| Compound | Space group | Case | Functional | Remark | Result |
|---|---|---|---|---|---|
| Pb4CdHgS4Se2 | P1 | - | MS1 | - | mh* (harmonic average over directions) 0.463 m_e |
| Sn2CuAg | P4/mmm, No. 123 | - | HSE06 hybrid DFT | - | density of electronic states g(E) within roughly 0.2 eV on either side of the Fermi level 0.294 states/eV per atom; average Fermi velocity 10.53 10⁵ m/s; C11 101.9 GPa; C12 51.34 GPa; C13 52.62 GPa; C33 98.11 GPa |
| NiAs-type magnesium selenide | - | - | PET-OMAD-S+D3(BJ) (machine-learned potential) | - | average κL at room temperature 6.536 W/(m K); κ_lat ⊥ c at room temperature 5.800 W/(m K); lattice thermal conductivity κL along c at room temperature 8.009 W/(m K); direction-averaged lattice contribution to the thermal conductivity at room temperature with every element isotopically pure 6.774 W/(m K) |
| GaTlCu2S4 | I-4, No. 82 | - | WC | - | volume per atom 20.4 Å³ per atom |
| SnSi3 | Cmcm | - | r2SCAN meta-GGA | - | compression modulus 78 GPa |
| α-quartz silica | P3_221, No. 154 | shear strain of +4.5% between the [1-100] and [0001] directions | PET-OMAD-S (machine-learned potential) | - | energy relative to the unstrained structure 4.495 meV per atom; shear component of the stress tensor 2.492 GPa |
| GaAu2Zr | I4/mmm, No. 139 | - | r2SCAN meta-GGA | - | lattice parameter a 4.296 Å; length of lattice vector c 7.877 Å; theoretical density 12.68 g cm⁻³; avg. NN distance rNN 2.914 Å |
| sodium hydrogen selenide | I4mm, No. 107 | - | DFT-LDA | doubtful | mh* (harmonic average over directions) 0.543 m_e |